First-principles data

The reaction Hf(NMe2)4 → Hf(NMe2)3* + NMe2* (Hf(NMe2)4 = tetrakis(dimethylamido)hafnium) at a full inhibitor layer of isopropanol (bound by iPrOH → C3H7O* + ½ H2; 4.0 per nm²), less one molecule per cell, on bare W(110) slab (A = 1.48 nm², P = 10 Pa) was studied in transition-state theory on optB88-vdW//r²SCAN+rVV10 (remark: not checked against measurements; a product has no bond to the surface, and might desorb; includes a rearrangement of the surface; the inhibitors move aside, over an unknown barrier; with estimated vibrations), where its log10 of the net rate per site in s⁻¹ at 150 °C, ignoring competing reactions equals -18.2, its log10 of the net rate per site in s⁻¹ at 250 °C, ignoring competing reactions equals -16.0 and its log10 of the net rate per site in s⁻¹ at 350 °C, ignoring competing reactions equals -14.6.

The reaction O-H* + TaCl5 → O-TaCl4* + HCl on amorphous SiO2 with 4.1 OH per nm² (1.45 nm² cell, gas at 10 Pa) was studied in transition-state theory on HSE06-D3(BJ)//r²SCAN+rVV10 (remark: r2SCAN+rVV10 missed its lab check on sticking probabilities; a lower path may exist; one patch of a glass that a learned potential made; the saddle may be that of another motion; the slab has a lower form), where its log10 of the net rate per site in s⁻¹ at 150 °C, ignoring competing reactions equals 4.1, its log10 of the net rate per site in s⁻¹ at 250 °C, ignoring competing reactions equals 4.1, its log10 of the net rate per site in s⁻¹ at 350 °C, ignoring competing reactions equals 4.0 and its log10 of the net rate per site in s⁻¹ at 450 °C, ignoring competing reactions equals 3.8.

The reaction Mo(cht)(CO)3 → C10H7MoO3* + H* (by C-H scission; Mo(cht)(CO)3 = tricarbonyl(cycloheptatriene)molybdenum) on bare Pt(111) slab (A = 1.07 nm², P = 10 Pa) was studied in transition-state theory on rev-vdW-DF2//r²SCAN+rVV10 (remark: this method missed its lab check on sticking probabilities; a lower, reacted state exists; assumes that the H is carried off; crowded by its periodic images; its electronic state is in doubt; the adsorbed molecule has a nearly broken bond), where its log10 of the net rate per site in s⁻¹ at 150 °C, ignoring competing reactions equals 1.5, its log10 of the net rate per site in s⁻¹ at 250 °C, ignoring competing reactions equals 3.7, its log10 of the net rate per site in s⁻¹ at 350 °C, ignoring competing reactions equals 4.1 and its log10 of the net rate per site in s⁻¹ at 450 °C, ignoring competing reactions equals 4.1.

The reaction O-H* + MoO2(acac)2 → O-MoO(OH)(acac)2* (MoO2(acac)2 = bis(acetylacetonato)dioxomolybdenum) on OH/NH-covered β-Si$_3$N$_4$(0001), with 6.0 OH nm⁻² and 6.0 NH nm⁻² (A = 1.50 nm², P = 10 Pa) was studied in transition-state theory on HSE06-D3(BJ)//r²SCAN+rVV10 (remark: r2SCAN+rVV10 missed its lab check on sticking probabilities; a higher saddle may lie on the way; an unconfirmed saddle; from a constrained structure, not a true saddle; the product can fall back, so it assumes a further step that takes 1 s; the slab has a lower form; with estimated vibrations), where its log10 of the net rate per site in s⁻¹ at 150 °C, ignoring competing reactions equals -10.6, its log10 of the net rate per site in s⁻¹ at 250 °C, ignoring competing reactions equals -10.7, its log10 of the net rate per site in s⁻¹ at 350 °C, ignoring competing reactions equals -11.6 and its log10 of the net rate per site in s⁻¹ at 450 °C, ignoring competing reactions equals -12.2.

The reaction O-H* + HfCl4 → O-HfCl3* + HCl at a full inhibitor layer of butylphosphonic acid (bound by BuPO3H2 + OH* → PC4H10O3* + H2O; 3.3 per nm²), less one molecule per cell, on a-HfO$_2$ (6.7 OH/nm²) (A = 1.19 nm², P = 10 Pa) was studied in transition-state theory on rev-vdW-DF2//r²SCAN+rVV10 (remark: not checked against measurements; an unconfirmed saddle; one patch of a glass that a learned potential made; with estimated vibrations), where its log10 of the net rate per site in s⁻¹ at 150 °C, ignoring competing reactions equals 4.2, its log10 of the net rate per site in s⁻¹ at 250 °C, ignoring competing reactions equals 4.1 and its log10 of the net rate per site in s⁻¹ at 350 °C, ignoring competing reactions equals 4.1.

The reaction MoCl5 → MoCl4* + Cl* at a full inhibitor layer of (dimethylamino)trimethylsilane (bound by SiMe3(NMe2) → SiC5H14N* + ½ H2; 2.0 per nm²), less one molecule per cell, on bare Mo(110) slab (A = 1.54 nm², P = 10 Pa) was studied in transition-state theory on optB88-vdW//r²SCAN+rVV10 (remark: not checked against measurements; an upper limit; with estimated vibrations), where its log10 of the net rate per site in s⁻¹ at 250 °C, ignoring competing reactions equals 4.1, its log10 of the net rate per site in s⁻¹ at 400 °C, ignoring competing reactions equals 4.1 and its log10 of the net rate per site in s⁻¹ at 550 °C, ignoring competing reactions equals 4.0.

Within transition-state theory on r²SCAN+rVV10, the reaction Ru(tmm)(CO)3 → Ru(tmm)(CO)2* + CO (Ru(tmm)(CO)3 = tricarbonyl(trimethylenemethane)ruthenium) on amorphous WO3 with 4.1 OH per nm² (a model of tungsten's native oxide) (1.46 nm² cell, gas at 10 Pa) (remark: this method missed its lab check on sticking probabilities; one patch of a glass that a learned potential made; with estimated vibrations) is found to have a log10 of the net rate per site in s⁻¹ at 150 °C, ignoring competing reactions of -12.1, a log10 of the net rate per site in s⁻¹ at 250 °C, ignoring competing reactions of -10.0, a log10 of the net rate per site in s⁻¹ at 350 °C, ignoring competing reactions of -8.4 and a log10 of the net rate per site in s⁻¹ at 450 °C, ignoring competing reactions of -7.3.

The reaction HfCl4 → HfCl3* + Cl* at a full inhibitor layer of (dimethylamino)trimethylsilane (bound by SiMe3(NMe2) → SiC5H14N* + ½ H2; 2.0 per nm²) on bare Cu(100) slab (A = 1.01 nm², P = 10 Pa) was studied in transition-state theory on optB88-vdW//r²SCAN+rVV10 (remark: not checked against measurements; from a constrained structure, not a true saddle; the inhibitors move aside, over an unknown barrier; the product can fall back, so it assumes a further step that takes 1 s; the top may be a constrained point on the way into the layer; with estimated vibrations), where its log10 of the net rate per site in s⁻¹ at 150 °C, ignoring competing reactions equals -2.9, its log10 of the net rate per site in s⁻¹ at 250 °C, ignoring competing reactions equals -4.6 and its log10 of the net rate per site in s⁻¹ at 350 °C, ignoring competing reactions equals -5.8.

The reaction [C4H12NSi]* + Mo(C6H6)2 → [C4H12NSi]Mo(C6H6)* + C6H6 at a full inhibitor layer of bis(dimethylamino)dimethylsilane (bound by SiMe2(NMe2)2 + H* → SiC4H12N* + C2H7N; 1.8 per nm²), less one molecule per cell, on amorphous Al2O3 with 7.2 OH per nm² (1.11 nm² cell, gas at 10 Pa) was studied in transition-state theory on optB88-vdW//r²SCAN+rVV10 (remark: not checked against measurements; a structure isn't fully relaxed; an unconfirmed saddle; one patch of a glass that a learned potential made; the slab has a lower form; with estimated vibrations), where its log10 of the net rate per site in s⁻¹ at 150 °C, ignoring competing reactions equals -20.9, its log10 of the net rate per site in s⁻¹ at 250 °C, ignoring competing reactions equals -15.8 and its log10 of the net rate per site in s⁻¹ at 350 °C, ignoring competing reactions equals -13.1.

Within transition-state theory on rev-vdW-DF2//r²SCAN+rVV10, the reaction Ru(chd)(CO)3 → C9H7O3Ru* + H* (by C-H scission, on the surface's metal atoms; Ru(chd)(CO)3 = tricarbonyl(1,3-cyclohexadiene)ruthenium) at a full inhibitor layer of butylphosphonic acid (bound by BuPO3H2 → PC4H10O3* + ½ H2; 5.6 per nm²) on TiN(100) (clean surface) (A = 1.78 nm², P = 10 Pa) (remark: not checked against measurements; a surface atom is drawn up, over an unknown barrier; from a constrained structure, not a true saddle; its electronic state is in doubt; the final products' energy is unknown; with estimated vibrations) is found to have a log10 of the net rate per site in s⁻¹ at 150 °C, ignoring competing reactions of -115.8, a log10 of the net rate per site in s⁻¹ at 250 °C, ignoring competing reactions of -94.0 and a log10 of the net rate per site in s⁻¹ at 350 °C, ignoring competing reactions of -79.2.

Within transition-state theory on r²SCAN+rVV10, the reaction [C4H9S]* + MoCl5 → Cl* + [C4H9S]MoCl4 at a full inhibitor layer of butanethiol (bound by BuSH + OH* → C4H9S* + H2O; 3.0 per nm²), less one molecule per cell, on hydroxylated monoclinic ZrO$_2$($\bar{1}$11) with 4.5 bridging OH nm⁻² (A = 1.33 nm², P = 10 Pa) (remark: not checked against measurements; in the adsorbed product the ligand only bridges to the surface; no saddle was found; the products lie above the transition state; with estimated vibrations) is found to have a log10 of the net rate per site in s⁻¹ at 250 °C, ignoring competing reactions of 2.0, a log10 of the net rate per site in s⁻¹ at 400 °C, ignoring competing reactions of 4.1 and a log10 of the net rate per site in s⁻¹ at 550 °C, ignoring competing reactions of 4.0.

The reaction [C5H6O2]H* + Ru(EtCp)(dmpd) → [C5H6O2]Ru(EtCp)* + Hdmpd (Ru(EtCp)(dmpd) = (2,4-dimethylpentadienyl)(ethylcyclopentadienyl)ruthenium) at a full inhibitor layer of acetylacetone (enol) (bound by Hacac → C5H7O2* + ½ H2; 2.5 per nm²) on bare Ru(0001) slab (A = 1.57 nm², P = 10 Pa) was studied in transition-state theory on r²SCAN+rVV10 (remark: not checked against measurements; from a constrained structure, not a true saddle; the top may be a constrained point on the way into the layer; with estimated vibrations), where its log10 of the net rate per site in s⁻¹ at 150 °C, ignoring competing reactions equals -14.2, its log10 of the net rate per site in s⁻¹ at 250 °C, ignoring competing reactions equals -11.7 and its log10 of the net rate per site in s⁻¹ at 350 °C, ignoring competing reactions equals -10.0.